DFT results

cuprite-type gold(I) oxide was studied in DFT-PBEsol (remark: doubtful), where its avg. NN distance r_NN equals 2.027 Å, its lattice constant a equals 4.681 Å and its average nearest-neighbor distance at the 2-coordinate Au site equals 2.027 Å. Within DFT-PBEsol, tin (Sn) in Ia-3 (+2% uniaxial strain along [001], other dimensions held) is found to have an avg. NN distance r_NN of 2.857 Å, a shortest Sn–neighbor distance in the first coordination shell of 2.857 Å and a longest Sn–X distance (X = first-shell neighbor) of 2.875 Å. Within DFT-PBE, Ga3AlAsSb3 in P3m1 (+2% biaxial strain in the (10-10) plane, other dimensions held) is found to have an avg. NN distance r_NN of 2.642 Å, a shortest Sb–neighbor distance in the first coordination shell of 2.684 Å and a longest Sb–X distance (X = first-shell neighbor) of 2.755 Å. InAlO3 in R32 (on the lattice of InGaO3) was studied in DFT-PBE, where its avg. NN distance r_NN equals 2.037 Å and its average nearest-neighbor distance at the 6-coordinate Al site equals 2.016 Å. MoTiS4 in P-6m2 (+2.25% shear strain between [11-20] and [1-100]) was studied in r2SCAN+D3(BJ), where its avg. NN distance r_NN equals 2.406 Å, its shortest Mo–neighbor distance in the first coordination shell equals 2.407 Å and its longest Mo–X distance (X = first-shell neighbor) equals 2.427 Å. Within DFT-PBE, LiMg in Pm-3m (on the lattice of MgAg) is found to have an avg. NN distance r_NN of 2.887 Å and an average nearest-neighbor distance at the 8-coordinate Li site of 2.887 Å. Within DFT-PBEsol, PtTi in Pm-3m (on the lattice of HfPt) is found to have an avg. NN distance r_NN of 2.854 Å and an average nearest-neighbor distance at the 8-coordinate Ti site of 2.854 Å. rutile TaO2 in P42/mnm (+1% biaxial strain in the (001) plane, other dimensions held) was studied in DFT-r2SCAN, where its avg. NN distance r_NN equals 2.020 Å, its shortest O–neighbor distance in the first coordination shell equals 2.020 Å and its longest O–X distance (X = first-shell neighbor) equals 2.093 Å. LaB2 in I4/mmm (on the lattice of LaC2) was studied in DFT-r2SCAN, where its avg. NN distance r_NN equals 1.854 Å and its average first-shell bond length around the B site equals 1.518 Å. Within DFT-PBEsol, CoNi4Si10 in Immm (-3% biaxial strain in the (100) plane, other dimensions held) is found to have an avg. NN distance r_NN of 2.253 Å, a shortest Ni–neighbor distance in the first coordination shell of 2.251 Å and a longest Ni–X distance (X = first-shell neighbor) of 2.293 Å. Within PBE+D3(BJ), gold(I) bromide (AuBr) in P4_2/ncm (+2% uniaxial strain along [100], other dimensions held) is found to have an avg. NN distance r_NN of 2.482 Å, a shortest Br–neighbor distance in the first coordination shell of 2.482 Å and a longest Br–X distance (X = first-shell neighbor) of 2.482 Å. An atomically thin sheet of vanadium(III) oxychloride (VOCl) (+2.4% biaxial strain in its plane) was studied in DFT-PBEsol, where its avg. NN distance r_NN equals 2.109 Å, its separation of the outermost nuclei along the surface normal equals 4.839 Å, its shortest Cl–neighbor distance in the first coordination shell equals 2.355 Å and its longest Cl–X distance (X = first-shell neighbor) equals 2.355 Å.